Calculated properties

Q: What does HSE06 give for wurtzite Ga$_{0.75}$Sc$_{0.25}$N with 8.33% B on the cation sublattice (stress-free, one quasi-random Ga32Sc12B4N48 cell, single domain) (remark: the same calculation in r2SCAN+rVV10 missed its lab check)?
A: The piezoelectric constant d33 is 8.2 pm/V, the piezoelectric constant d31 is -3.3 pm/V, the piezoelectric constant d15 is -3.0 pm/V and the piezoelectric constant d33,f of a clamped film (along c) is 5.47 pm/V.